{"compound": "Na3Ba3PBi2", "space_group": "P31m", "system": "neutral Bi vacancy, 27-atom cell", "method": "DD-r2SCANH", "remark": "doubtful", "net spin moment of the cell [μB]": 1}
{"compound": "orthorhombic RbSr₂TaO₅", "space_group": "Immm", "system": "(010)-oriented surface, 9.4 Å slab", "method": "HSE06 hybrid DFT", "calculated smallest direct gap [eV]": 2.578}
{"compound": "monoclinic YAu₄", "space_group": "C2/m", "system": "point defect Ag_Au, 1 out of 24", "method": "r2SCAN meta-GGA", "lattice constant a [Å]": 9.536, "lattice constant b [Å]": 4.214, "lattice constant c [Å]": 6.710, "mean distance from the doped site to its 12 nearest neighbours [Å]": 2.994, "change in volume per atom [%]": 0.072}
{"compound": "rhombohedral Pb₂CdSnTe₄", "space_group": "R3m", "system": "(11-20)-oriented surface, 11.2 Å slab", "method": "MS1", "calculated band gap [eV]": 0.75}